Simulation summary

DD-PBE0 predicts that H_i in amorphous InGaZnO₄ with a low mass density of 4.75 g/cm³ (sample of 32 electron-trapping sites, Fermi energy at the conduction band edge) (remark: a learned potential made the glass) has a percentage of sites whose stable charge state is -1 of 94 % and a percentage of sites whose stable charge state is +1 of 6 %.